First-principles data

With r²SCAN, we obtain for the (010) surface of SrPt2InSb (P21/m) (9.0 Å film) (remark: doubtful: the cells may differ in a second way, such as a distortion that only some of them made, so their differences needn't come from the stated change) a work function of 3.8 eV.
With BLYP, we obtain for the (001) surface of Ag4Al3 (I4/mmm) (13.9 Å film) a work function of 3.9 eV.
Calculations on intermetallic Ca2MgRh3 (10-10) (P63/mmc) (thickness t = 9.5 Å) with BLYP yield a work function of 2.0 eV.
Calculations on intermetallic LaZrPd2 (110) (P4/mmm) (thickness t = 4.7 Å) with HSE (remark: doubtful) yield a work function of 2.8 eV.
Calculations on the (101) surface of Ti5AlPb2 (I4/mcm) (9.3 Å film) with HSE yield a work function of 3.9 eV.
Calculations on intermetallic NiAg2Al4 (100) (I4mm) (thickness t = 5.7 Å) with GGA-PBEsol (remark: doubtful: the cells may differ in a second way, such as a distortion that only some of them made, so their differences needn't come from the stated change) yield a work function of 4.3 eV.
Calculations on intermetallic Y3Cu (110) (P4/mmm) (thickness t = 9.8 Å) with DFT-LDA yield a work function of 2.4 eV.
Calculations on a (101) surface slab of niobium chromium silicide (Nb4CrSi3) (approximately 9 Å thick, with Hf on the outermost Nb sites) with r²SCAN yield a work function of 3.8 eV.
Calculations on the (010) facet of nickel tin antimonide (Ni2SnSb) (Pbcm) (thickness t = 10.2 Å) with DFT-LDA yield a work function of 4.6 eV.
With GGA-PBEsol, we obtain for the (010) facet of lanthanum zinc silicide (La2ZnSi) (P21/m) (thickness t = 10.3 Å) a work function of 2.9 eV.
Calculations on the (110) surface of ScZrIrAg (F-43m) (9.3 Å film) with r2SCAN+SOC yield a work function of 3.9 eV.
With GGA-PBEsol, we obtain for intermetallic Sc2ZrIn (100) (I4/mmm) (thickness t = 10.9 Å) a work function of 3.5 eV.
Calculations on the (11-20) surface of Co2Pd3Ni2 (R3m) (5.2 Å film) with GGA-PBEsol yield a work function of 4.7 eV.
With r²SCAN, we obtain for Zr4CN3 (110) (P4/mmm) (thickness t = 4.6 Å) a work function of 2.5 eV.
Calculations on a (10-10) surface slab of intermetallic KSrBi (approximately 10 Å thick, with P on the outermost Bi sites) with GGA-PBEsol yield a work function of 3.2 eV.
Calculations on the (100) facet of hafnium zirconium nitride (Hf2ZrN) (Cmmm) (thickness t = 4.8 Å) with HSE yield a work function of 4.0 eV.